Computed values

| compound | case | functional | d_Cl-In (new bond, product) [angstrom] |
|---|---|---|---|
| (01-12) InF₃ | ligand transfer F* + NbCl5 → Cl* + NbFCl4, which hands Cl to a top In atom (originally bonded to 6 F), surface unit cell of 1.17 nm² | r2SCAN+rVV10 | 2.55 |